First-principles data

Q: What does PBEsol give for the (010) surface of Ni2GeSi (Pmc21) (11.2 Å film)?
A: The average nearest-neighbor distance is 2.283 Å, the film thickness (nucleus to nucleus) is 9.807 Å and the shortest nearest-neighbor distance is 2.218 Å.

Q: What does PBE give for the (0 0 1) face of Cu2Sb (P4/nmm) (film thickness 12.3 Å)?
A: The average nearest-neighbor distance is 2.615 Å, the film thickness (nucleus to nucleus) is 10.12 Å and the shortest nearest-neighbor distance is 2.529 Å.

Task: estimate the PBEsol result for the (1 1 0) face of CuAu-type LiBi (film thickness 4.7 Å).
Answer: average nearest-neighbor distance 2.915 Å, film thickness (nucleus to nucleus) 2.069 Å and shortest nearest-neighbor distance 2.915 Å

Q: What does PBE give for the (11-20) face of Cd2SeTe (P3m1) (film thickness 4.5 Å)?
A: The average nearest-neighbor distance is 2.650 Å, the film thickness (nucleus to nucleus) is 2.994 Å and the shortest nearest-neighbor distance is 2.600 Å.